hybrid DFT (HSE06) run on α-GaN, nearest-neighbor Si_Ga–Ca_Ga pair, charge +1, spin 1/2, about C1 symmetry, nucleus: Ga with 4 N at 1.92 to 1.98 Å, 1.98 Å from the atom with the most spin finished: quadrupole coupling eQVzz/h of ⁶⁹Ga = 25.3 MHz, field-gradient asymmetry η = 0.38, net spin on the atom (in its Voronoi cell) = -0.005 electrons, net s spin on the atom (in its PAW sphere) = -0.005 electrons, net p spin on the atom (in its PAW sphere) = -0.011 electrons, net d spin on the atom (in its PAW sphere) = 0.009 electrons